Simulation summary

Calculations on O3Sc2 (R-3c) with SCAN yield a magnetic moment per atom of 0.00 μ_B/atom. With r2SCAN+rVV10, we obtain for Bi2K2SY2 (I4/mmm) a magnetic moment per atom of 0.00 μ_B/atom. Calculations on InKSe2 (I-42d) with r2SCAN+rVV10 yield a magnetic moment per atom of 0.00 μ_B/atom. With DFT-r2SCAN, we obtain for C5Ta2Zr4 (R-3m) a magnetic moment per atom of 0.00 μ_B/atom. Calculations on Ag2GaInSe4 (I-4) with r2SCAN+rVV10 yield a magnetic moment per atom of 0.00 μ_B/atom. Calculations on CNNaS (Pnma) with r2SCAN+rVV10 yield a magnetic moment per atom of 0.00 μ_B/atom. Calculations on Br4Pd4Te3 (P-1) with r2SCAN+rVV10 yield a magnetic moment per atom of 0.00 μ_B/atom. With DFT-PBEsol, we obtain for OZn3Zr3 (Fd-3m) a magnetic moment per atom of 0.00 μ_B/atom.